DFT results

TiSiO<sub>4</sub> (Cmmm), +0.5% biaxial strain in the (001) plane
functional: DFT (LDA)
volume: 9.0 Å³/atom

wurtzite GaSb (P6<sub>3</sub>mc)
functional: PET-OMat-S (machine-learned potential)
volume: 30.0 Å³/atom

Ti<sub>2</sub>ZrHfSe<sub>8</sub> (C222), -2.25% biaxial strain in the (010) plane
functional: PET-OMat-S+D3(BJ) (machine-learned potential)
volume: 22.6 Å³/atom

GaAlS3 (Pmn21)
functional: PBE+D3(BJ)
volume: 22.2 Å³/atom

Pt2Ge (P63/mmc)
functional: MACE-MPA-0 (machine-learned potential)
volume: 15.7 Å³/atom

ZrMg<sub>4</sub>N<sub>4</sub> (P-43m), +0.5% biaxial strain in the (001) plane
functional: optB88-vdW
volume: 13.7 Å³/atom

ZrHfSi<sub>2</sub>O<sub>8</sub> (I-4m2), at 6 GPa
functional: DFT (PBEsol)
volume: 10.6 Å³/atom

Ge<sub>3</sub>TiO<sub>8</sub> (P2/m)
functional: SevenNet-0 (machine-learned potential)
volume: 10.0 Å³/atom